Computed values

## TaIrSi (tantalum iridium silicide) (Pnma), Cd_Ta center, 1 in 8
LDA results
near-Fermi-level density of states (DOS, window half-width ≈ 0.4 eV): 0.397 states/eV per atom